Calculated properties

In3GaTeSe3 [Pm], Pm order with 28% unlike pairs; r2SCANh (remark: doubtful: it includes the strain energy of another functional's geometry); energy relative to the Pm order with 39% unlike pairs 0.690 meV/atom